{"formula": "LiTiReAs", "sg": "F-43m", "xc": "r²SCAN", "D_calc [g/cm^3]": 9.35, "E_coh [eV/atom]": 4.31, "total DOS at the Fermi energy [per eV per atom]": 0.90}
{"formula": "Pt9B", "sg": "P-31m", "xc": "PBE", "D_calc [g/cm^3]": 19.58, "energy above the convex hull of competing phases [meV per atom]": 20, "E_coh [eV/atom]": 5.67, "total DOS at the Fermi energy [per eV per atom]": 1.32}